First-principles data

r2SCAN with a full core hole run on amorphous Ga2O3, O atom (of a hydroxyl; neighbours Ga at 1.90 Å (which has 5 O), Ga at 2.10 Å (6 O); H at 0.973 Å; 0.97 Å from the defect) at interstitial H (charge +1; as a hydroxyl; nearest metals Ga at 2.3 Å, Ga at 2.6 Å, Ga at 2.7 Å, Ga at 2.7 Å and Ga at 2.9 Å), 1 eV broadening, energy scale calibrated to ZnO's measured peak (remark: such values missed their lab check; a learned potential made the glass) finished: onset of the O K-edge absorption (where the cross-section reaches 0.25 Mb) = 534.16 eV, centroid of the O K-edge absorption (over 528 to 548 eV) = 539.36 eV, peak energy of the O K-edge absorption (1st of 2 peaks) = 536.0 eV, peak energy of the O K-edge absorption (2nd of 2 peaks) = 540.9 eV
r2SCAN with half a core hole run on amorphous ternary oxide containing indium and gallium in a mole ratio of 1 to 5, O atom (neighbours Ga at 1.82 Å (which has 5 O), In at 2.07 Å (5 O), In at 2.08 Å (6 O)), defect-free quenched configuration #5, spectral broadening 1 eV, measured ZnO peak used as the energy calibration standard (remark: such values missed their lab check; a learned potential made the glass) finished: onset of the O K-edge absorption (where the cross-section reaches 0.25 Mb) = 532.19 eV, centroid of the O K-edge absorption (over 528 to 548 eV) = 539.07 eV, peak energy of the O K-edge absorption (1st of 4 peaks) = 533.8 eV, peak energy of the O K-edge absorption (2nd of 4 peaks) = 537.5 eV, peak energy of the O K-edge absorption (3rd of 4 peaks) = 539.6 eV, peak energy of the O K-edge absorption (4th of 4 peaks) = 545.4 eV
r2SCAN with a full core hole run on amorphous 3:2:1 indium-gallium-zinc oxide, O atom (neighbours Ga at 1.90 Å (which has 4 O), In at 2.28 Å (5 O), In at 2.34 Å (6 O), In at 2.35 Å (5 O); 2.48 Å from the defect) at an O vacancy (charge 0; the missing O was bonded to 4 In; nearest metals In at 1.7 Å, In at 2.1 Å, In at 2.1 Å, In at 2.3 Å and Ga at 3.3 Å), spectral broadening 1 eV, measured ZnO peak used as the energy calibration standard (remark: such values missed their lab check; a learned potential made the glass) finished: onset of the O K-edge absorption (where the cross-section reaches 0.25 Mb) = 531.28 eV, centroid of the O K-edge absorption (over 528 to 548 eV) = 538.03 eV, peak energy of the O K-edge absorption (1st of 3 peaks) = 534.1 eV, peak energy of the O K-edge absorption (2nd of 3 peaks) = 537.0 eV, peak energy of the O K-edge absorption (3rd of 3 peaks) = 545.0 eV
r2SCAN with half a core hole run on amorphous ternary oxide containing indium and zinc in a mole ratio of 5 to 1, O atom (neighbours In at 2.09 Å (which has 5 O), In at 2.10 Å (6 O), In at 2.13 Å (5 O)), defect-free quenched configuration #6, spectral broadening 1 eV, measured ZnO peak used as the energy calibration standard (remark: such values missed their lab check; a learned potential made the glass) finished: onset of the O K-edge absorption (where the cross-section reaches 0.25 Mb) = 531.10 eV, centroid of the O K-edge absorption (over 528 to 548 eV) = 538.29 eV, peak energy of the O K-edge absorption (1st of 3 peaks) = 533.7 eV, peak energy of the O K-edge absorption (2nd of 3 peaks) = 536.7 eV, peak energy of the O K-edge absorption (3rd of 3 peaks) = 539.9 eV
r2SCAN with half a core hole run on amorphous 1:4:1 indium-gallium-zinc oxide, O atom (of a hydroxyl; neighbours Ga at 1.93 Å (which has 5 O), In at 2.30 Å (6 O); H at 0.967 Å; 0.97 Å from the defect) at interstitial H (charge +1; as a hydroxyl; nearest metals Ga at 2.4 Å, In at 2.8 Å, Ga at 2.8 Å, Ga at 3.0 Å and In at 3.1 Å), spectral broadening 1 eV, measured ZnO peak used as the energy calibration standard (remark: such values missed their lab check; a learned potential made the glass) finished: onset of the O K-edge absorption (where the cross-section reaches 0.25 Mb) = 533.89 eV, centroid of the O K-edge absorption (over 528 to 548 eV) = 539.90 eV, peak energy of the O K-edge absorption (1st of 4 peaks) = 536.3 eV, peak energy of the O K-edge absorption (2nd of 4 peaks) = 538.2 eV, peak energy of the O K-edge absorption (3rd of 4 peaks) = 540.0 eV, peak energy of the O K-edge absorption (4th of 4 peaks) = 546.7 eV
LAK with a full core hole on r2SCAN geometries run on amorphous ternary oxide containing gallium and zinc in a mole ratio of 1 to 1, O atom (neighbours Ga at 1.85 Å (which has 4 O), Ga at 1.88 Å (4 O), Ga at 1.91 Å (4 O)), defect-free quenched configuration #7, spectral broadening 1 eV, measured ZnO peak used as the energy calibration standard (remark: such values missed their lab check; a learned potential made the glass) finished: onset of the O K-edge absorption (where the cross-section reaches 0.25 Mb) = 533.29 eV, centroid of the O K-edge absorption (over 528 to 548 eV) = 538.65 eV, peak energy of the O K-edge absorption (1st of 3 peaks) = 535.7 eV, peak energy of the O K-edge absorption (2nd of 3 peaks) = 537.6 eV, peak energy of the O K-edge absorption (3rd of 3 peaks) = 543.4 eV
r2SCAN with a full core hole run on amorphous 1:3:2 indium-gallium-zinc oxide, random O atom, pristine structure (remark: such values missed their lab check; a learned potential made the glass) finished: onset of the O K-edge absorption (where the cross-section reaches 0.25 Mb, with 1 eV broadening, calibrated to ZnO's measured peak, mean over the 4 sites where it's bonded to 1 Ga and 2 Zn) = 532.18 eV, onset of the O K-edge absorption (where the cross-section reaches 0.25 Mb, with 1 eV broadening, calibrated to ZnO's measured peak, mean over the 3 sites where it's bonded to 1 Ga and 3 Zn) = 532.50 eV, onset of the O K-edge absorption (where the cross-section reaches 0.25 Mb, with 1 eV broadening, calibrated to ZnO's measured peak, mean over the 4 sites where it's bonded to 2 In and 1 Ga) = 531.58 eV, onset of the O K-edge absorption (where the cross-section reaches 0.25 Mb, with 1 eV broadening, calibrated to ZnO's measured peak, mean over the 7 sites where it's bonded to 1 In and 2 Ga) = 532.37 eV, onset of the O K-edge absorption (where the cross-section reaches 0.25 Mb, with 1 eV broadening, calibrated to ZnO's measured peak, mean over the 5 sites where it's bonded to 1 In, 1 Ga and 1 Zn) = 531.95 eV, onset of the O K-edge absorption (where the cross-section reaches 0.25 Mb, with 1 eV broadening, calibrated to ZnO's measured peak, mean over the 3 sites where it's bonded to 1 In and 3 Zn) = 531.93 eV
LAK with a full core hole on r2SCAN geometries run on amorphous InGaZnO4 (cooled at 270 K/ps), O atom (neighbours Ga at 1.96 Å (which has 5 O), Zn at 2.09 Å (6 O), In at 2.19 Å (6 O), In at 2.23 Å (6 O)), defect-free, quenched sample 7, 1 eV broadening, energy scale calibrated to ZnO's measured peak (remark: such values missed their lab check; a learned potential made the glass) finished: onset of the O K-edge absorption (where the cross-section reaches 0.25 Mb) = 531.84 eV, centroid of the O K-edge absorption (over 528 to 548 eV) = 538.42 eV, peak energy of the O K-edge absorption (1st of 4 peaks) = 533.8 eV, peak energy of the O K-edge absorption (2nd of 4 peaks) = 537.6 eV, peak energy of the O K-edge absorption (3rd of 4 peaks) = 540.4 eV, peak energy of the O K-edge absorption (4th of 4 peaks) = 547.0 eV